Computed values

## α-cristobalite SiO2(101) with 4.9 NH2 per nm², band of the Si-N stretch of NH2 bonded to Si (mixed with the motion of the slab's own bonds; 3 modes per cell) at the reacting site before the step N-H* + Hf(NEtMe)4 → N-Hf(NEtMe)3* + HNEtMe, 1.6 nm² cell
DFT (PBEsol) results
remark: not checked against measurements; one of several forms of this termination
I_IR per cell (E ⊥ surface): 130 km/mol

## amorphous Si3N4 with 4.3 F and 4.3 NH per nm², band of the N-H stretch of hydrogen-bonded NH bonded to two Si (one mode per cell), computational cell 1.2 nm² in area
DFT (PBEsol) results
remark: not checked against measurements; one small patch, and a learned potential made the glass
I_IR per cell (E ⊥ surface): 12 km/mol

## Si(110) with adsorbed H covering the rest of the surface, band of the Si-H stretch of SiH bonded to three Si (2 modes per cell) at the reacting site before the step SiH2Cl2(g) → SiHCl2* + H* (at two bonded surface atoms (bare Si and bare Si)), computational cell 1.3 nm² in area
DFT (PBEsol) results
remark: not checked against measurements; rough, from few k-points
IR band intensity per simulation cell (sum over both field directions parallel to the surface): 120 km/mol

## saturated AlN(10-10) with one Al–NH2 bond per topmost Al and one N–H bond per topmost N, band of the symmetric N-H stretch of weakly hydrogen-bonded NH2 bonded to Al (4 modes per cell) at the reacting site before the step N-H* + Hf(NMe2)4 → N-Hf(NMe2)3* + HNMe2, computational cell 0.9 nm² in area
rev-vdW-DF2 results
remark: not checked against measurements
I_IR per cell (E ⊥ surface): 0.7 km/mol